Simulation summary

1. L10 MgIn, (110) biaxial strain, ε_∥ = +2%, ε_⊥ = 0: AM05 (remark: without LO-TO splitting) ω_max(Γ) 196 cm-1